First-principles data

Crystal	Space group	System	Functional	Remark	Result
W (tungsten)	Im-3m	ordered Cd-for-W substitution (1 per 16 W sites), neutral W₁₅Cd supercell, space group Pm-3m, uniaxial tension along [100], transverse stresses relaxed	DFT (r2SCAN)	-	ε_trans (⊥ load, ⊥ [010]) at ε_axial = +1% -0.3 %; ε_trans (⊥ load, ⊥ [010]) at ε_axial = +2.5% -0.7 %; ε_trans (⊥ load, ⊥ [010]) at ε_axial = +5% -1.4 %; ε_trans (⊥ load, ⊥ [010]) at ε_axial = +7.5% -2.2 %; ε_trans (⊥ load, ⊥ [010]) at ε_axial = +10% -3.1 %; ε_trans (⊥ load, ⊥ [010]) at ε_axial = +12.5% -4.0 %
Ru	P63/mmc	ordered alloy with Hf on 1 of 16 Ru sites, neutral Ru15Hf cell of symmetry P-6m2, in tension along [0001], other stresses relaxed	DFT (r2SCAN)	run without spin, though a magnetic state lies lower at the highest stress	ε_trans (⊥ load, ⊥ [2-1-10]) at ε_axial = +15% -2.8 %
HfSi₂ (hafnium disilicide)	Cmcm	C49 structure with c < a < b, stretched along [010], all other stresses fully relaxed	DFT (r2SCAN)	-	lateral strain in the [100] direction at 1% elongation -0.2 %; lateral strain in the [100] direction at 2.5% elongation -0.6 %; lateral strain in the [100] direction at 5% elongation -1.1 %; lateral strain in the [100] direction at 7.5% elongation -1.7 %; lateral strain in the [100] direction at 10% elongation -2.1 %; lateral strain in the [100] direction at 12.5% elongation -2.4 %
CdTe	F-43m	in compression along [110], other stresses relaxed	DFT (r2SCAN)	past the first instability in r2SCAN	transverse strain along [001] at 24% compressive strain 12.8 %
ZnO (zinc oxide)	P6₃mc	wurtzite phase, tensile loading in the [0001] direction under 4 GPa constant confining pressure, remaining stresses relaxed, stress and strain measured from the hydrostatically compressed state	DFT (r2SCAN)	-	ε_trans (⊥ load, ⊥ [2-1-10]) at ε_axial = +1% -0.4 %; ε_trans (⊥ load, ⊥ [2-1-10]) at ε_axial = +2.5% -0.9 %; ε_trans (⊥ load, ⊥ [2-1-10]) at ε_axial = +5% -1.8 %; ε_trans (⊥ load, ⊥ [2-1-10]) at ε_axial = +7.5% -2.6 %; ε_trans (⊥ load, ⊥ [2-1-10]) at ε_axial = +10% -3.3 %; ε_trans (⊥ load, ⊥ [2-1-10]) at ε_axial = +12.5% -4.0 %
Co (cobalt)	P6₃/mmc	[0001] tensile deformation with full transverse and shear relaxation	DFT (PBEsol)	past the first instability in PBEsol	lateral strain in the [2-1-10] direction at 12.5% elongation -1.9 %; lateral strain in the [2-1-10] direction at 15% elongation -2.2 %; lateral strain in the [2-1-10] direction at 17.5% elongation -2.4 %; lateral strain in the [2-1-10] direction at 20% elongation -2.7 %; lateral strain in the [2-1-10] direction at 22.5% elongation -2.9 %; lateral strain in the [2-1-10] direction at 25% elongation -3.1 %
BP (boron phosphide)	F-43m	[110] tensile deformation with full transverse and shear relaxation	DFT (r2SCAN)	-	ε_trans (⊥ load, ⊥ [001]) at ε_axial = +1% 0.0 %; ε_trans (⊥ load, ⊥ [001]) at ε_axial = +2.5% 0.0 %; ε_trans (⊥ load, ⊥ [001]) at ε_axial = +5% 0.0 %; ε_trans (⊥ load, ⊥ [001]) at ε_axial = +7.5% -0.1 %; ε_trans (⊥ load, ⊥ [001]) at ε_axial = +10% -0.1 %; ε_trans (⊥ load, ⊥ [001]) at ε_axial = +12.5% -0.1 %
NiGe (nickel germanide)	Pnma	MnP-type, b < a < c, uniaxial tension along [010], all other stress components relaxed	DFT (r2SCAN)	-	ε_trans (⊥ load, ⊥ [100]) at ε_axial = +11.2% -2.8 %; ε_trans (⊥ load, ⊥ [100]) at ε_axial = +11.9% -3.0 %; ε_trans (⊥ load, ⊥ [100]) at ε_axial = +12.2% -2.2 %; ε_trans (⊥ load, ⊥ [100]) at ε_axial = +12.5% 3.5 %